DFT results

formula; space group; system; method; remark; result
Ba2 O9 Sr1 Ti3; Cmmm; +1% biaxial strain in the (001) plane, other dimensions held; rigid-ion Morse (force field); -; "strain energy 2.752 meV atom⁻¹; mean in-plane stress (negative in compression) 3.413 GPa"
Al4N3F3; C2; -2% biaxial strain in the (001) plane; PET-OMAD-S+D3(BJ) (machine-learned potential); -; "strain energy 9.035 meV atom⁻¹; mean in-plane stress (negative in compression) -7.884 GPa"
molybdenum phosphide; P-6m2; +2.4% biaxial strain in the (0001) plane; PET-MAD-S 1.6 (machine-learned potential); -; "strain energy 17.67 meV atom⁻¹; mean in-plane stress (negative in compression) 8.064 GPa"
Ag1 Ca1 Ga1 Sb2; P3m1; -1% biaxial strain in the (10-10) plane; SevenNet-0 (machine-learned potential); -; "strain energy 0.636 meV atom⁻¹; mean in-plane stress (negative in compression) -0.376 GPa"
sodium lanthanum titanate; I-42m; -2.4% biaxial strain in the (100) plane; DFT (PBEsol); -; "strain energy 16.31 meV atom⁻¹; mean in-plane stress (negative in compression) -9.921 GPa"
Cd2 Se3 Zn1; P3m1; +1.5% biaxial strain in the (11-20) plane; Stillinger-Weber (force field); -; "strain energy 3.947 meV atom⁻¹; mean in-plane stress (negative in compression) 1.613 GPa"
In1 Sb1 Te3; -; atomically thin sheet, +0.8% biaxial strain in its plane; DFT (PBEsol); -; "strain energy 0.610 meV atom⁻¹; mean normal membrane stress (tension positive) 0.599 N/m"
γ-Ge3N4; Fd-3m; +1.5% biaxial strain in the (001) plane; PET-MAD-S 1.6 (machine-learned potential); -; "strain energy 5.254 meV atom⁻¹; mean in-plane stress (negative in compression) 5.594 GPa"
Ge1 N8 Si3 Sn2; Pm; +2.4% uniaxial strain along [001]; DFT (PBE); -; "strain energy 3.212 meV atom⁻¹; uniaxial stress (+ tensile, − compressive) 3.601 GPa"
Al4 As1 P3; R3m; -1% uniaxial strain along [11-20]; PET-OMAD-S+D3(BJ) (machine-learned potential); -; "strain energy 0.756 meV atom⁻¹; uniaxial stress (+ tensile, − compressive) -1.155 GPa"
tungsten trioxide; P-421m; -1% biaxial strain in the (001) plane; PET-OMat-S (machine-learned potential); doubtful; "strain energy 4.487 meV atom⁻¹; mean in-plane stress (negative in compression) -4.740 GPa"
Ga2TeSe; -; sheet, +3% biaxial strain in its plane; DFT (r2SCAN); -; "strain energy 14.73 meV atom⁻¹; mean normal membrane stress (tension positive) 2.338 N/m"
Li6CS; P-6m2; +1.5% biaxial strain in the (0001) plane; PET-OMat-S (machine-learned potential); -; "strain energy 1.899 meV atom⁻¹; mean in-plane stress (negative in compression) 1.646 GPa"
Ge2 S1 Se1; -; atomically thin sheet, +1% biaxial strain in its plane; DFT (r2SCAN); doubtful: it relaxed to a cell whose proportions differ from the given one's by over 8%; "strain energy 1.309 meV atom⁻¹; mean normal membrane stress (tension positive) 0.464 N/m"
InTe; Fm-3m; -3.6% biaxial strain in the (001) plane; PET-OMat-S (machine-learned potential); -; "strain energy 23.78 meV atom⁻¹; mean in-plane stress (negative in compression) -3.779 GPa"
Hf1 S8 Zr3; P1; -2.4% uniaxial strain along [100]; CHGNet 0.3.0 (machine-learned potential); -; "strain energy 1.527 meV atom⁻¹; uniaxial stress (+ tensile, − compressive) -0.912 GPa"